Within r2SCAN, Mg4VO5 (Immm, no. 71) is found to have a K0 of 172 GPa.

IrAu3Zn4 (I4/mmm) was studied in r2SCAN, where its K0 equals 160 GPa.

Within r2SCAN, GdRu2Ge2 (I4/mmm, no. 139) is found to have a K0 of 143 GPa.

Within r2SCAN, CrMnRuAl (F-43m, no. 216) is found to have a K0 of 151 GPa.

Within r2SCAN+rVV10, TlPb2ScS4 (R-3m, no. 166) is found to have a K0 of 53 GPa.

La3Lu4Th4 (I4/mmm, no. 139) was studied in r2SCAN, where its K0 equals 41 GPa.

Within PBE, Mn2B (I4/mcm, no. 140) (no spin) is found to have a K0 of 321 GPa.

CsLaHf2S6 (P-31m) was studied in r2SCAN, where its K0 equals 23 GPa.

SiO2 (I-43m, no. 217) was studied in r2SCAN, where its K0 equals 20 GPa. Measurements on SiO2 (amorphous, fused quartz) find a bulk modulus of 36.5 GPa (approximate).

Within r2SCAN, ScIrPt2 (P4/mmm) is found to have a K0 of 236 GPa.

Within r2SCAN, LiBeSb (F-43m, no. 216) is found to have a K0 of 58 GPa.

Ti4VO5 (C2/m, no. 12) was studied in r2SCAN, where its K0 equals 197 GPa.

Within r2SCAN, Li2PdO2 (I4/mmm, no. 139) is found to have a K0 of 91 GPa.

NpOS (P4/nmm, no. 129) was studied in r2SCAN, where its K0 equals 137 GPa.

Within r2SCAN, BaAgSn (P-6m2, no. 187) is found to have a K0 of 37 GPa.

YMo4C4 (I4/m, no. 87) (no spin) was studied in r2SCAN, where its K0 equals 206 GPa.